Calculated properties

crystal	space group	case	theory	result
MnNbTa	Imma	-	WC	density of states within about 0.2 eV of the Fermi level 0.892 states/eV per atom; spin polarisation near the Fermi level 30.50 %; largest spin moment on one atom 1.120 μB
Cd4SnS5	I4/mmm	at 1 GPa	r²SCAN	density of states within about 0.2 eV of the Fermi level 0.084 states/eV per atom
IrNa₂Ni	R3m	-	HSE06+D3(BJ)	density of states within about 0.2 eV of the Fermi level 0.251 states/eV per atom; spin polarisation near the Fermi level -38.76 %; largest spin moment on one atom 0.993 μB
CuOPPd	P4/nmm	-	MS-PBEl	density of states within about 0.2 eV of the Fermi level 0.623 states/eV per atom
HfNSc	P3m1	-	r²SCAN	density of states within about 0.2 eV of the Fermi level 0.672 states/eV per atom; mean Fermi velocity 2.935 10⁵ m/s; Drude plasma energy (mean over directions) 3.354 eV; Drude plasma energy (in the basal plane) 3.715 eV; Drude plasma energy (along c) 2.479 eV; resistivity times mean free path, ρλ (mean over directions) 14.72 10⁻¹⁶ Ω m²
Cu₅Sc	F4̄3m	-	GGA-PBEsol	density of states within about 0.2 eV of the Fermi level 0.598 states/eV per atom
CuPd₂Sn	Fm3̄m	on the lattice of HfPd2Sn	GGA-PBEsol	density of states within about 0.2 eV of the Fermi level 0.450 states/eV per atom; mean Fermi velocity 8.041 10⁵ m/s
HfSb₂	P4/nmm	-	r²SCAN	density of states within about 0.2 eV of the Fermi level 0.353 states/eV per atom; Drude plasma energy (mean over directions) 4.393 eV; Drude plasma energy (in the basal plane) 5.130 eV; Drude plasma energy (along c) 2.293 eV; resistivity times mean free path, ρλ (mean over directions) 18.61 10⁻¹⁶ Ω m²; resistivity times mean free path, ρλ (in the basal plane) 14.24 10⁻¹⁶ Ω m²